First-principles data

According to DFT-r2SCAN, a Ni substitutional on Fe (site 2 of 4) in Y₃TiFe₈ [Cm, no. 8] (site fraction 1/24) (remark: doubtful) has a substitution energy E_sub of -0.8 eV.
At the DFT-PBEsol level, a Rh substitutional on Al in chalcopyrite AgAlTe₂ (site fraction 1/8) (remark: doubtful: the cell isn't fully relaxed) shows a substitution energy E_sub of 2.1 eV.
According to DFT-HSE06, a Si substitutional on In (site 1 of 2) in MgIn₂HfO₆ [R3, no. 146] (site fraction 1/8) (remark: doubtful: it includes the strain energy of another functional's geometry) has a substitution energy E_sub of -0.3 eV.
According to PET-OMAD-S (machine-learned potential), a Hf substitutional on Zr in Zr₂SnSiTe₂ [P4̄m2, no. 115] (site fraction 1/8) has a substitution energy E_sub of 0.4 eV.
At the DFT-r2SCAN level, an O substitutional on N (next to 3 Nb and 3 V) in Nb₃V₂N₅ [P6̄m2, no. 187] (site fraction 1/20) shows a substitution energy E_sub of -1.5 eV.
According to DFT-HSE06, an Ag substitutional on Rh in RhCu₂ [P3̄m1, no. 164] (site fraction 1/9) has a substitution energy E_sub of 0.4 eV.
According to DFT-HSE06, a Pb substitutional on As in BaScAs [P4/nmm, no. 129] (site fraction 1/8) has a substitution energy E_sub of 1.9 eV.
At the DFT-HSE06 level, Re substituting for Al in RuAl2 [I4/mmm] (1 in 18) (remark: doubtful: it includes the strain energy of another functional's geometry) shows a substitution energy E_sub of 2.7 eV.
According to MACE-MPA-0 (machine-learned potential), Te substituting for P in InGa3PAs3 [P3m1] (1 in 4) has a substitution energy E_sub of -0.1 eV.
According to DFT-r2SCAN, a Cl substitutional on F (3-fold site) in LiSr₃Be₃B₃O₉F₄ [R3m, no. 160] (site fraction 1/8) has a substitution energy E_sub of 4.5 eV.
At the DFT-PBEsol level, Zn substituting for Cu (site 1 of 2) in Cu3SbS4 [Pmn21] (1 in 12) shows a substitution energy E_sub of -0.5 eV.
According to PET-OMat-S (machine-learned potential), a Pb substitutional on Mo in TaMo₂ [I4/mmm, no. 139] (site fraction 1/18) has a substitution energy E_sub of 2.8 eV.